Crystal; Symmetry; System; Method; Remark; Result; lab value
MgCl2 (magnesium chloride); -; sheet; r2SCAN; -; conduction band minimum below the vacuum level 1.6 eV; -
skutterudite Ru4LaAs12; -; -; PBEsol; doubtful; DOS within ~0.4 eV of EF 0.257 states/eV per atom; -
GaBi (gallium bismuthide); P6_3/mmc, No. 194; -; PBE; -; "DOS within ~0.2 eV of EF 0.563 states/eV per atom; E − E(CsCl-type) -0.56 meV per atom"; -
WSnO5; Pmc2_1, No. 26; uniaxial strain ε = -1% along [001]; HSE06@PBE; -; theoretical energy band gap 3.3 eV; -
Co6TiGe3Si3; P3m1, No. 156; biaxial ε∥ = -2%, (0001) plane; PBE; -; theoretical energy band gap 0.0 eV; -
Al2TeSe; -; sheet; PBEsol; -; mean 2D Young's modulus 62.39 N/m; -
ZrNBr; Pmmn; -0.8% biaxial strain in the (001) plane; r2SCAN+D3(BJ); -; theoretical lowest direct bandgap 2.295 eV; -
Ga2AlAs2Sb; Imm2; -1.5% uniaxial strain along [100]; HSE06@PBE; -; theoretical energy band gap 1.1 eV; -
VTiTa2C4; P2/m, No. 10; biaxial ε∥ = +1%, (001) plane; MACE-MPA-0 (machine-learned potential); -; "strain energy per atom 3.872 meV per atom; avg. in-plane stress (+ = tension) 5.895 GPa"; -
AgSrOF; P4/nmm, No. 129; pressure: 2 GPa; revPBE+D3; -; theoretical energy band gap 0.5 eV; -
PbFe3SeO8; Fdd2, No. 43; -; PBE+U; -; ΔHf -1.3 eV atom⁻¹; -
CuCoAl2; I4/mmm; -; PBE; -; DOS within ~0.2 eV of EF 0.500 states/eV per atom; -
vacancy-ordered double perovskite cesium hexachlorostannate; -; -; HSE06@PBE; -; theoretical lowest direct bandgap 4.029 eV; band gap = 3.9 eV (vacancy-ordered double perovskite)
Li2HOCl; Pnma, No. 62; biaxial ε∥ = -1.2%, (001) plane; PET-OMAD-S (machine-learned potential); -; "strain energy per atom 0.649 meV per atom; avg. in-plane stress (+ = tension) -0.597 GPa"; -
ReBaO3; P6_3mc, No. 186; biaxial ε∥ = -2%, (0001) plane; PBEsol; -; volume 15 Å³/atom; -
KTi2CP; P4mm; -1.5% biaxial strain in the (110) plane; PBEsol; -; theoretical energy band gap 0.0 eV; -